With r²SCAN+rVV10, we obtain for the Ti3Pd2(1 1 0) surface (P4/mmm) (4.0 Å film) (remark: doubtful: it includes the strain energy of another functional's geometry) a surface formation energy of 2.06 J m⁻². Calculations on the Co3Al4(11-20) surface (R3m) (4.1 Å film) with DFT (PBEsol) yield an electronic DOS in a window of about ±0.2 eV centered on the Fermi energy of 1.025 states/eV per atom, a spin polarization near the Fermi level of -43.58 % and a max. atomic spin moment ms of 1.665 μB. Calculations on the Pt_Pd defect in TiPdTe4 (P-3m1) (1 in 4) with PET-OMat-S (machine-learned potential) (remark: doubtful: it includes the strain energy of another functional's geometry) yield a substitutional energy of -0.33 eV. With DFT (PBEsol), we obtain for the W_Mo defect (site 2 of 4) in Mo2Ru3Co2 (P3m1) (25% W) an electronic DOS in a window of about ±0.4 eV centered on the Fermi energy of 1.053 states/eV per atom, a spin polarization near the Fermi level of -7.14 % and a max. atomic spin moment ms of 1.564 μB. Calculations on the neutral v_Pt defect in Pt2Pd5Al (Pbam) (32-atom cell) with DFT (PBEsol) yield an electronic DOS in a window of about ±0.4 eV centered on the Fermi energy of 1.022 states/eV per atom. With EAM (force field), we obtain for the Co2PtNi8(1 0 0) surface (C2/m) (12.3 Å film) a surface formation energy of 2.23 J m⁻². With DFT (PBEsol), we obtain for Rb2VF2Cl4 (C2/m) an elastic-constant Debye temperature TD of 164.0 K. Calculations on Ti4Bi3Sb (R3) with DFT (r2SCAN) yield an electronic DOS in a window of about ±0.4 eV centered on the Fermi energy of 0.626 states/eV per atom and an excess enthalpy over a mechanical mixture of P213 TiBi and P213 TiSb of 5.208 meV atom⁻¹.